Computed values

Formula; Space group; Case; Theory; Result; measured
δ-tungsten mononitride; -; under biaxial strain of +1.6% in the (0001) plane; PBEsol; "a 2.888 Å; unit-cell parameter c 2.850 Å; mass per unit volume 15.95 g/cc; average nearest-neighbor distance 2.194 Å; shortest W–neighbor distance in the first coordination shell 2.194 Å; longest W–X distance (X = first-shell neighbor) 2.194 Å"; "unstrained WN (hexagonal, P-6m2): density 15940 kg/m³, or 15.94 g/cm³; unstrained WN (simple hexagonal, P-6m2): a = 2.893, c = 2.826 Å (298 K)"
YCo4Sb2; P42/mnm; -; PBE; "a 7.589 Å; unit-cell parameter c 3.971 Å"; -